Within PET-MAD-S 1.6 (machine-learned potential), GePd2Pt2Si (No. 8) (remark: doubtful) is found to have a bulk modulus B0 of 165 GPa.

Mo3N4Nb (No. 187) was studied in PET-OMat-S (machine-learned potential), where its bulk modulus B0 equals 345 GPa.

Within PET-OMAD-S (machine-learned potential), CdHgSe4Zn2 (No. 156) is found to have a bulk modulus B0 of 55 GPa.

Within Stillinger-Weber (force field), Cd2STe2Zn (No. 156) is found to have a bulk modulus B0 of 52 GPa.